{"compound": "hexagonal LuNi5", "space_group": "P6/mmm", "system": "(11-20) biaxial strain, ε = -2.4%", "method": "WC", "electronic DOS in a window of about ±0.2 eV centered on the Fermi energy [states/eV per atom]": 1.040, "degree of spin polarisation around E_F [%]": -15.37, "max. atomic spin moment m_s [μ_B]": 0.309}
{"compound": "hexagonal Ru2B3", "space_group": "P63/mmc", "system": "(10-10) biaxial strain, ε = -1%", "method": "PW91", "electronic DOS in a window of about ±0.2 eV centered on the Fermi energy [states/eV per atom]": 0.202}
{"compound": "SiC", "space_group": "R3m", "expt.": "SiC (3C, F-43m): smallest direct gap = 6.0 eV (298 K)", "method": "HSE06@PBE", "calculated direct gap E_g,dir [eV]": 2.501}
{"compound": "hexagonal Cr4AlN3", "space_group": "P63/mmc", "method": "PBEsol", "volume per atom [Å3/atom]": 9.7}
{"compound": "delafossite CuInO2", "space_group": "R-3m", "method": "GW (G0W0@PBE)", "calculated energy gap [eV]": 1.28}
{"compound": "Sr2HfTiO6", "space_group": "P4/m", "method": "SevenNet-0 (machine-learned potential)", "formation energy per atom [eV/atom]": -3.29}
{"compound": "Cs3Cl2Br", "space_group": "Immm", "method": "SCAN", "calculated energy gap [eV]": 4.93}
{"compound": "hexagonal SiSn", "space_group": "P63mc", "method": "rev-vdW-DF2", "lowest optical phonon frequency at Γ (imaginary shown as negative) [1/cm]": 48.30}
{"compound": "In4Se3S", "system": "two-dimensional structure", "method": "WC", "remark": "doubtful", "E_vac − E_VBM [eV]": 5.98}
{"compound": "stannite Cu2HgSiTe4", "method": "r2SCAN", "calculated energy gap [eV]": 0.29}
{"compound": "trigonal TaMoS3Se", "space_group": "P3m1", "method": "r²SCAN+rVV10", "remark": "doubtful: it includes the strain energy of another functional's geometry", "formation energy per atom [eV/atom]": -1.04}
{"compound": "trigonal AlB2P2Sb", "space_group": "P3m1", "system": "at 5 gigapascals", "method": "PBE", "ΔV/V_0 [%]": -4.423}